AgMgO2 [P42/mmc]; r2SCAN; largest atomic moment 0.36 μB; magnetisation 0.00 T; lead of parallel spins over the best other order -45 meV per magnetic atom
La2CrN3 [Immm]; r2SCAN; largest atomic moment 2.12 μB; magnetisation 0.00 T; size of the spin polarisation at Fermi level 0.0 %; lead of parallel spins over the best other order -167 meV per magnetic atom
rhombohedral MnVB2O6 [R-3]; r²SCAN+U; largest atomic moment 4.25 μB; magnetisation 0.00 T; lead of parallel spins over the best other order -3 meV per magnetic atom
tetragonal AlNi4Mn2Ge [P4/mmm]; r2SCAN; largest atomic moment 3.67 μB; magnetisation 1.10 T; size of the spin polarisation at Fermi level 38 %; lead of parallel spins over the best other order 91 meV per magnetic atom
EuBO3 [P-1]; r2SCAN; largest atomic moment 5.97 μB; magnetisation 1.18 T; lead of parallel spins over the best other order 2 meV per magnetic atom
orthorhombic Fe2Mn3O2F8 [Pbcn]; r²SCAN+U; largest atomic moment 4.23 μB; magnetisation 0.00 T; lead of parallel spins over the best other order -108 meV per magnetic atom
tetragonal FeMnTa2 [P4/mmm]; r2SCAN; largest atomic moment 1.51 μB; magnetisation 0.18 T; size of the spin polarisation at Fermi level 61 %; lead of parallel spins over the best other order 33 meV per magnetic atom
CsFe2As2 [I4/mmm]; r2SCAN; largest atomic moment 2.97 μB; magnetisation 0.00 T; lead of parallel spins over the best other order -418.2 meV per magnetic atom